Calculated properties

| Crystal | Theory | Forward activation barrier from the adsorbed reactant [eV] |
|---|---|---|
| loss of the CH₃C(O)CC(CH₃)O ligand from adsorbed Ir(CH₃C(O)CC(CH₃)O)(C₂H₄)₂, giving Ir(C₂H₄)₂* + CH₃C(O)CC(CH₃)O*, on Ir(211) | RPBE//rev-vdW-DF2 | 0.15 |